First-principles data

We ran DFT-LDA on Sn2S3Se (P3m1) and found that its mean density of states in a window of roughly ±0.2 eV centred on EF is 0.397 states/eV per atom.